[r²SCAN] SrAg2Ge2 [I4/mmm]: plasma frequency = 5.3 eV, rms Fermi velocity √⟨v_F²⟩ = 0.89 ×10⁶ m/s, total density of states at E_F (spin up + spin down) = 0.30 per eV per atom, electron–phonon coupling constant λ = 0.34, electron-phonon coupling parameter for transport = 0.33, phonon energy ħω where cumulative λ_tr(ω) reaches λ_tr/2 = 13 meV
[r²SCAN+U and HSE06] MgMnGaO4 [P4_122]: maximum thickness-shear-mode (TSM) coupling coefficient k² = 0.0 %, thin-film piezo coefficient e31f (max.) = 0.00 C/m2, maximum energy harvesting figure of merit = 0 GPa
[r²SCAN] Na6CdO4 [P42/nmc]: mean force-constant self-term for Na = 70 N/m, mean force-constant self-term for Cd = 133 N/m, mean force-constant self-term for O = 110 N/m
[r²SCAN] Ba2Ir3O8 [C2/m]: V/N = 15.1 Å^3/atom
[r²SCAN] Ba2Y(CO3)2F3 [Pbcn]: linear strain along a (%) per 1% increase in volume = 0.30, percentage b-axis strain at 1% volumetric strain = 0.52, linear strain along c (%) per 1% increase in volume = 0.19
[r²SCAN] Li3Pb [Fm-3m]: electron–phonon coupling constant λ = 0.49, share of the total EPC constant due to the three lowest-frequency phonon branches = 58 %, critical temperature for superconductivity = 0.65 K, superconducting Tc from anisotropic theory = 0.70 K, McMillan superconducting critical temperature = 0.91 K, Allen–Dynes T_c = 0.93 K
[HSE06 + spin-orbit coupling] Ga3PTe3 [Cm], valence-band holes: thermoelectric power (TEP) at room temperature with doping of 1e+18 per cubic centimetre = 439 μV K⁻¹, thermoelectric power (TEP) at room temperature with doping of 1e+19 per cubic centimetre = 250 μV K⁻¹, thermoelectric power (TEP) at room temperature with doping of 1e+20 per cubic centimetre = 109 μV K⁻¹, thermoelectric power (TEP) at room temperature with doping of 1e+21 per cubic centimetre = 23 μV K⁻¹
[r²SCAN] GaAlS3 [Cc]: static dielectric constant ε_0 = 8.6
[r²SCAN + spin-orbit coupling] LaAgSeS [R-3m], valence-band holes: thermoelectric power (TEP) at 900 K with doping of 1e+18 per cubic centimetre = 800 μV K⁻¹, thermoelectric power (TEP) at 900 K with doping of 1e+19 per cubic centimetre = 602 μV K⁻¹, thermoelectric power (TEP) at 900 K with doping of 1e+20 per cubic centimetre = 404 μV K⁻¹, thermoelectric power (TEP) at 900 K with doping of 1e+21 per cubic centimetre = 212 μV K⁻¹
[r²SCAN+U] FeGeF6 [P-1]: F_vib(50 K) = 58 meV/atom, F_vib(100 K) = 56 meV/atom, F_vib(200 K) = 45 meV/atom, F_vib(298 K) = 26 meV/atom, F_vib(600 K) = -71 meV/atom, F_vib(1000 K) = -255 meV/atom
[r²SCAN + spin-orbit coupling] SmCuP2 [I4/mmm] (remark: The undoped crystal's own electrons and holes change the coefficient by 10 μV/K or more up to 10²¹ per cm³ at 300 K, up to 10²¹ at 600 K and up to 10²¹ at 900 K, and the second set's often at heavier doping and lower temperature too. Those values, of which some even have their sign reversed, hang on the overlap, and on giving electrons and holes the same relaxation time. r2SCAN can close a real gap. In the DFT code and without spin-orbit coupling, HSE06 gives these bands no gap): S (undoped, 300 K) = -1 μV K⁻¹, S (undoped, 600 K) = -5 μV K⁻¹, S (undoped, 900 K) = -9 μV K⁻¹
[r²SCAN + spin-orbit coupling] C6H6CaCl2N2O [Pc], mobile electrons: thermoelectric power (TEP) at 900 K with doping of 1e+18 per cubic centimetre = -724 μV K⁻¹, thermoelectric power (TEP) at 900 K with doping of 1e+19 per cubic centimetre = -525 μV K⁻¹, thermoelectric power (TEP) at 900 K with doping of 1e+20 per cubic centimetre = -327 μV K⁻¹, thermoelectric power (TEP) at 900 K with doping of 1e+21 per cubic centimetre = -129 μV K⁻¹